Within r2SCAN+SOC, the (100) surface of Ir2PdSi2 [P4/mbm] (17.5 Å film) is found to have a vacuum work function of 5.05 eV. The (110) surface plane of Hf5VRu4 [No. 123] (9.1 Å film) was studied in HSE06 (remark: doubtful), where its vacuum work function equals 4.31 eV. The (110) surface plane of LaPt [No. 225] (4.2 Å film) was studied in r2SCAN, where its vacuum work function equals 3.18 eV. The (110) surface plane of Ru2CoNi2Al5 [No. 99] (8.3 Å film) was studied in rev-vdW-DF2, where its vacuum work function equals 5.04 eV. Within HSE06, the (110) surface plane of AgCu4 [No. 123] (7.6 Å film) is found to have a vacuum work function of 4.31 eV. A (11-20) film of Ti2GaN (about 9 Å thick (on the ordered crystal's own axes), with Hf for the outermost Ti) was studied in PBEsol, where its vacuum work function equals 3.38 eV. The (10-10) surface plane of TaTi2C3 [No. 164] (10.7 Å film) was studied in r2SCAN, where its vacuum work function equals 4.13 eV. Within HISS, the (100) surface plane of Ir5Rh4 [No. 139] (4.0 Å film) is found to have a vacuum work function of 3.95 eV. The (10-10) surface of Mg6ZnIn2 [P-62m] (14.0 Å film) was studied in r2SCAN, where its vacuum work function equals 3.96 eV. In experiments on Cr2N (P-31m), the work function is 3.45 eV (film, 298 K, ion-plasma coating on steel, glow-discharge cleaned, contact potential difference). The (10-10) surface plane of β-dichromium nitride [No. 162] (4.1 Å film) was studied in PBEsol, where its vacuum work function equals 4.29 eV. A thin (110)-oriented layer of LiNi2Si (about 10 Å thick, with Mg for the outermost Li) was studied in PBEsol, where its vacuum work function equals 3.87 eV. Within PBEsol, the (100) surface plane of Mg2Ga2Al3 [No. 12] (14.2 Å film) is found to have a vacuum work function of 4.02 eV.